1. (-111) surface of hydroxylated monoclinic ZrO2, 4.5 bridging OH groups per nm², following adsorption of 6.0 HF per nm², 1.33 nm² slab cell: r2SCAN+rVV10 (remark: a rebuilt layer, which a real surface needn't reach; from a provisional projection) ICOHP before modification, averaged over the intact back bonds between Zr and lifted surface O bound to 2 added H -3.46 eV, mean post-modification ICOHP of the unbroken back bonds to zirconium for a lifted surface oxygen atom bonded to 2 of the added hydrogen atoms -2.69 eV